Simulation summary

Task: estimate the PBEsol result for the (10-10) surface of IrGa2 in P-62m (12.3 Å film).
Answer: surface energy 1.5 J/m²

Task: estimate the HSE06 result for a neutral indium vacancy (V(In)) (12-fold site) in In5IrZr in P4/mmm (28-atom cell).
Answer: density of states within about 0.4 eV of the Fermi level 0.315 states/eV per atom

Task: estimate the HSE06 result for In substituting for Sc in Sc2BiSe in R-3m (1 in 14).
Answer: density of states within about 0.4 eV of the Fermi level 0.375 states/eV per atom

Q: What does HSE06 give for the (10-10) surface of PbPdYb in P-62m (6.8 Å film)?
A: The calculated band gap is 0.0 eV.

Task: estimate the PBEsol result for HfSbSc in P4/nmm.
Answer: density of states within about 0.4 eV of the Fermi level 0.797 states/eV per atom

Q: What does PBEsol give for cadmium substituting for indium (Cd(In)) in ordered In0.5Ga0.5P in R-3m (1 in 8) (remark: doubtful: the moment doesn't fit the electron count, so bands are partly filled on this k-mesh)?
A: The net spin moment of the cell is 0.554 μB and the largest spin moment on one atom is 0.047 μB.

Task: estimate the PBEsol result for the (0 0 1) surface of CrEuO3 in Pnma (8.0 Å film) (remark: not the ground state; doubtful: a label or description may not fit the structure that was computed).
Answer: density of states within about 0.2 eV of the Fermi level 1.192 states/eV per atom

Task: estimate the PET-OMat-S (machine-learned potential) result for CoRuTa in Imma.
Answer: elastic Debye temperature 355.2 K

Task: estimate the rVV10 result for a two-dimensional structure of S5Se5Sn4Ti in Cm (1 layer).
Answer: cleavage energy 0.4 J/m²

Q: What does r2SCAN give for a neutral Tl-on-Te antisite (site 2 of 2) in Tl2Cu2GeTe4 in Fmm2 (36-atom cell, from the pure elements)?
A: The formation energy is 1.3 eV.

Q: What does PBEsol give for CuNiTiW in P4mm?
A: The formation energy is 0.0 eV per atom.

Q: What does vdW-DF3-opt1 give for the (1 0 1) surface of Bi4Ti in P4/mcc (8.9 Å film) (remark: doubtful: it includes the strain energy of another functional's geometry)?
A: The surface energy is 0.6 J/m².

Task: estimate the r2SCAN result for Sn8GeSi7 in P-4.
Answer: lattice constant a 6.010 Å and lattice constant c 12.01 Å

Q: What does r2SCAN give for AlMgSn2Sr in I-4m2?
A: The lattice constant a is 4.542 Å and the lattice constant c is 13.14 Å.

Q: What does PBEsol give for ordered Hf0.25Zr0.5Ti0.25N in C2/m?
A: The density of states within about 0.2 eV of the Fermi level is 0.357 states/eV per atom, the shear modulus (Hill average) is 162.1 GPa, the Young's modulus (Hill average) is 405.9 GPa, the Poisson's ratio (Hill average) is 0.252, the longitudinal speed of sound in a polycrystal is 7.504 km/s and the transverse speed of sound in a polycrystal is 4.322 km/s.

Q: What does PET-MAD-S 1.6 (machine-learned potential) give for Ir5Rh4 in I4/mmm (remark: without LO-TO splitting)?
A: The highest zone-center phonon frequency is 210 cm⁻¹.

Q: What does PBEsol give for Al2Ba3GaIr3Sr3 in Cm?
A: The calculated band gap is 0.0 eV.

Q: What does HSE06 give for cobalt substituting for gold (Co(Au)) in AuBaLaTe3 in Cmcm (1 in 6) (remark: doubtful: it includes the strain energy of another functional's geometry)?
A: The substitution energy is -0.1 eV.

Q: What does HSE06 give for GeHfNi in F-43m?
A: The calculated band gap is 0.7 eV.

Q: What does HISS give for the (1 0 1) surface of CaSc4Zn5 in P4/mmm (9.9 Å film)?
A: The calculated band gap is 0.0 eV.

Task: estimate the r2SCAN result for F6InVZn in P312.
Answer: lowest optical phonon at the zone centre (negative if imaginary) -674.0 cm⁻¹

Task: estimate the rVV10 result for Ga substituting for Ru in NbRu2Al in Fm-3m (1 in 16).
Answer: density of states within about 0.4 eV of the Fermi level 0.355 states/eV per atom

Task: estimate the r2SCAN result for a neutral scandium-on-tin antisite (Sc(Sn)) in Sb3Sc10Sn3 in P-62m (32-atom cell).
Answer: mean outward shift of the defect site's first shell of neighbours -0.008 Å and largest shift of a host atom 0.258 Å

Task: estimate the HSE06 result for Al7N2As5 in Cm.
Answer: calculated widest gap near the Fermi level 0.384 eV and calculated gap between filled and empty levels 0.384 eV

Task: estimate the r2SCAN result for the (10-11) surface of Ga2Ru2V3 in R-3m (3.6 Å film).
Answer: density of states within about 0.2 eV of the Fermi level 1.135 states/eV per atom

Q: What does LDA give for a neutral bismuth-on-silver antisite (Bi(Ag)) (site 2 of 2) in Ag3BiTe4 in C2/m (24-atom cell, from the pure elements) (remark: doubtful: it includes the strain energy of another functional's geometry)?
A: The formation energy is -0.9 eV.

Q: What does r2SCAN+D3(BJ) give for Sb substituting for Zn (site 1 of 3) in CdHgZn6Se8 in P-42m (8.33% Sb)?
A: The calculated widest gap near the Fermi level is 0.919 eV and the calculated gap between filled and empty levels is 0.000 eV.

Q: What does HSE06 give for AsPd3 in P1?
A: The density of states within about 0.4 eV of the Fermi level is 0.317 states/eV per atom.

Q: What does PBEsol+DMFT give for molybdenum substituting for titanium (Mo(Ti)) in cubic O3SrTi (1 in 8)?
A: The largest lasting moment of a d shell in the paramagnet is 1.360 μB and the largest instantaneous moment of a d shell is 1.946 μB.

Q: What does LDA give for silver substituting for cadmium (Ag(Cd)) in AsCdGeP in Cc (12.5% Ag)?
A: The calculated gap between filled and empty levels is 0.000 eV.

Q: What does SevenNet-l3i5+D3(BJ) (machine-learned potential) give for B2PbS6Sr in P-1?
A: The volume is 23 Å³ per atom.

Q: What does HSE06 give for LiSrBi in P4/nmm?
A: The calculated band gap is 1.2 eV.